Calculated properties

## C₁₀H₈CoN₆O₄S₂(100) in P1̄, terminated by 2 H (out of CH₂O) over S and 2 C, from the bulk band edges
r2SCAN+rVV10 results
ionization potential: 5.5 eV